Calculated properties

crystal & space group & case & method & remark & result \\
\hline
monoclinic PtPdTe₂Se₂ & #7 & neutral palladium-on-tellurium antisite (Pd_Te) (next to 1 Pd, 2 Pt and 1 Se), 24 atoms per supercell & DFT (LDA) & - & calculated highest occupied to lowest unoccupied eigenvalue gap 0.000 eV \\
KAuCl4 & P21/c & - & HSE06@PBE & doubtful & calculated largest eigenvalue gap in the neighborhood of the Fermi level 2.749 eV \\
trigonal SrLaZn₂Si₂ & #164 & (11-20) surface, film 6.3 angstroms in thickness & DFT-r2SCAN & - & mean nearest-neighbor separation 2.668 angstrom; film thickness (nucleus to nucleus) 4.481 angstrom; min. internuclear distance 2.392 angstrom \\
A15 Ta₃Au & - & substitutional beryllium impurity at the gold site (Be_Au), site fraction 1/8 & DFT-r2SCAN & - & energy of substitution 0.11 eV \\
tetragonal AuCu₂Zn & #139 & - & PET-MAD-S 1.6 (machine-learned potential) & - & cell volume per atom 13.6 Å³/atom \\
monoclinic CsRbSrSn₂S₄ & #8 & - & PET-OMAD-S (machine-learned potential) & - & Voigt–Reuss–Hill shear modulus 9.45 GPa; E_Hill 24.95 GPa; highest Γ-point phonon frequency of the simulation cell 291.1 cm-1; energy of mixing ΔE_mix (reference states: Cs₂SrSn₂S₄ and Rb₂SrSn₂S₄, both in space group C2/m) 1.347 meV atom⁻¹; Poisson's ratio (Voigt–Reuss–Hill average) 0.320; isotropic aggregate V_P 2.955 km s⁻¹ \\
orthorhombic Cs₂Se₃ & #36 & - & mBJ & - & electron band mass 0.63 m_0 \\
monoclinic ordered SnSi₀.₅Ge₀.₅O₃ & #12 & - & r2SCAN+D3(BJ) & doubtful: the cell and its end members may not have kept one structure & energy of mixing ΔE_mix (reference states: SnGeO₃ and SnSiO₃, both in space group Cmcm) 10.28 meV atom⁻¹ \\
cubic La₄Ge₃ & #220 & neutral interstitial hydrogen (Hᵢ), 28-atom simulation cell, La-rich chemical potentials & DFT (LDA) & doubtful: it includes the strain energy of another functional's geometry & defect formation enthalpy ΔH_f -0.51 eV \\
orthorhombic Ti₆Ag₃Au₅ & #38 & - & DFT-PBEsol & - & net magnetization 0.04 μ_B/atom \\
rhombohedral potassium hexafluoroplatinate(V) & #166 & - & DFT-r2SCAN & - & lattice constant a 7.505 angstrom; c 7.282 angstrom \\
orthorhombic Ta₂Zn₃Al₃ & #47 & neutral zinc-on-aluminum antisite (Zn_Al) (site 2 of 3), 32 atoms per supercell & HISS & - & average DOS within approximately ±0.4 eV of the Fermi level 0.205 states/eV per atom \\